DFT results

Within CAM-B3LYP, Fr2Na2TeSe (Imma, #74) (remark: doubtful: it includes the strain energy of another functional's geometry) is found to have a mixing energy relative to FrNaTe and FrNaSe in the P4/nmm structure of 9.992 meV/atom.